DFT results

When an isolated slab with 7 metal-atom layers built from bulk P21/c HfO2 in the (010) orientation (clean surface) is calculated with r2SCAN+rVV10 (remark: not checked against measurements; the k-mesh can miss a band edge), the electron affinity (EA) based on the bulk conduction band edge, averaged over the top and bottom surfaces is 3.71 eV. We ran HSE06 on r2SCAN+rVV10 geometries on a free-standing (101) slab of polar orthorhombic (Pca21) ZrO2 with 6 cation layers (polarization along c, per 37 Å² cell: 3 H2O on each side, 1 H⁺ removed from the positive side and added to the negative side) (remark: not checked against measurements; sensitive to the arrangement of H; the k-mesh can miss a band edge) and found that its Eea relative to the bulk conduction-band edge (positively polarised face) is 2.02 eV and its E_vac − E_CBM(bulk) at the negative polar face is 0.64 eV.